* Rh10SnPb [C2/m], +2% [100] uniaxial strain: r²SCAN theoretical energy gap 0.0 eV
* TiNb2CN2 [Amm2]: LAK D(E) averaged from about 0.2 eV below to about 0.2 eV above EF 0.690 states/eV per atom
* K3TaTe4 [I-43m]: r²SCAN0 theoretical energy gap 2.8 eV
* Li6PO5F [F-43m]: BLYP ε∞ (isotropic average) 2.360, polarization-averaged long-wavelength refractive index 1.536, birefringence (ne − no) 0.000
* InAl4N2P3 [R3m], ε_biax = +3% in the (10-10) plane, all other strains zero: HISS+SOC theoretical smallest valence-to-conduction band gap at the same k-point 0.736 eV, strain-induced change in total energy 25.91 meV atom⁻¹, mean in-plane stress σ∥ (positive = tensile) 7.663 GPa
* RbK4AuSb2 [R-3m]: WC theoretical smallest valence-to-conduction band gap at the same k-point 1.101 eV
* Cu2HgTiTe4 [I-42m]: LDA heat of formation -0.2 eV per atom
* NiCu [R-3m]: HSE06 D(E) averaged from about 0.2 eV below to about 0.2 eV above EF 0.449 states/eV per atom, spin polarisation near the Fermi level -51.33 %, largest local spin magnetic moment μ_spin 0.956 μB
* YCoP2 [I-4m2]: r²SCAN (remark: without LO-TO splitting) highest Γ-point phonon frequency 395 cm-1
* MgCdSSe [P3m1], 1 GPa: HSE06 theoretical energy gap 2.3 eV
* Pb4MgS5 [R-3m], same cell size and shape as Pb4CdS5: PBEsol (remark: without LO-TO splitting) highest Γ-point phonon frequency 270 cm-1
* B6AlP5As2 [R3m]: PET-OMat-S (machine-learned potential) lowest ω_opt(Γ) (< 0 if imaginary) 63.44 cm-1